DFT results

Within r2SCAN, a carbon interstitial defect (C_i) in beta-trisilicon tetranitride [P6_3/m, #176] (net spin moment: 1 μB for charge +3, 0 μB for charge +2, metastable defect configuration for charge +2) (remark: from an extrapolated curve; such values missed their lab check) is found to have a relaxation energy (charge +3, from the geometry of charge +2) of 1.51 eV and a Huang Rhys factor (charge +3, from the geometry of charge +2) of 22.
Within r2SCAN, a vacancy on the oxygen sublattice (VO) in ferroelectric orthorhombic hafnium(IV) oxide (4-fold Hf-coordinated O site, mean distance 2.18 Å, total magnetic moment 0 μB for q = 0 and 1 μB for q = -1) (remark: such values missed their lab check) is found to have a relaxation energy (charge 0, from the geometry of charge -1) of 0.81 eV, a Huang Rhys factor (charge 0, from the geometry of charge -1) of 24, an effective phonon energy (charge 0, along the 0/-1 configuration coordinate) of 26 meV, an effective phonon energy (charge -1, along the 0/-1 configuration coordinate) of 24 meV and an emission width at 0 K (hole capture at charge -1) of 0.46 eV.
Within HSE06, interstitial Na in alpha-quartz SiO2 [P3221] (net spin 1 μB at charge 0 and 0 μB at charge -1, in a metastable form at charge 0) (remark: one charge is never the lowest (negative U); such values missed their lab check) is found to have a relaxation energy (charge 0, from the geometry of charge -1) of 2.71 eV, a Huang Rhys factor (charge 0, from the geometry of charge -1) of 110, an effective phonon energy (charge 0, along the 0/-1 configuration coordinate) of 21 meV, a relaxation energy (charge -1, from the geometry of charge 0) of 2.37 eV, a Huang Rhys factor (charge -1, from the geometry of charge 0) of 74 and an effective phonon energy (charge -1, along the 0/-1 configuration coordinate) of 28 meV.